When the vacancy-vacancy pair (VO–VSi) in alpha-quartz silicon dioxide (charge state +1, total spin 1/2, approximate point group C1) is calculated with r2SCAN on HSE06 geometries (remark: this charge is never the stable one), the net spin on all the O atoms is 1.01 electrons and the net spin on all the Si atoms is -0.01 electrons.